First-principles data

When a surface N atom (bonded to 2 H and 2 Si; donating 2 H bonds to N; 1.4 Å below the adsorbate-free surface's top heavy atom) beside intact adsorbed GeCl4 on β-Si$_3$N$_4$ (0001) with surface densities of 6.0 nm⁻² for NH$_2$ and 6.0 nm⁻² for NH (adsorption density 0.67 nm⁻²) is calculated with PBEsol ΔSCF on r2SCAN+rVV10 geometries (remark: its lab check passed, but had no case like this; a bond of the surface opens), the N 1s core-level binding energy (CLBE, from the surface's pre-adsorption vacuum level, aligned to one measured peak) is 402.83 eV and the N 1s CLS relative to the substrate component is 2.28 eV.